Formula & Symmetry & Theory & Volume per atom [Å³ per atom] \\
\hline
tetragonal Li$_{5}$LaF$_{8}$ & I$\bar{4}$m2, no. 119 & SevenNet-l3i5 (machine-learned potential) & 11.4 \\